DFT results

| Formula | System | Method | Remark | ΔE_rxn per molecule (vs uncoated surface + gas, negative if favourable) [eV] | Energy change per unit area on reaction of the gas with the uncoated surface (negative if energy is released) [eV/nm²] |
|---|---|---|---|---|---|
| clean (1̄11) surface of monoclinic HfO₂ | ordered monolayer of the phosphonic acid C11H23O3P (R-PO(OH)2 → RPO3H* + H*, R = undec-10-enyl, H* on a surface anion), coverage 2.29 molecules nm⁻², 1 per surface cell | rev-vdW-DF2 | not checked against measurements; protons moved, so the layer isn't quite the equation's product | -4.31 | -9.9 |